DFT results

CdHgS$_{2}$ (#26); AM05 (remark: doubtful: it includes the strain energy of another functional's geometry); E$_{f}$: -0.35 eV per atom
BaTiP2 (R-3m); r2SCAN+SOC; E$_{f}$: -1.10 eV per atom
TaZnGaMg (I-4m2); HSE; E$_{f}$: 0.15 eV per atom
MgSr$_{2}$Al$_{7}$ (#115); GGA-PBEsol; E$_{f}$: -0.21 eV per atom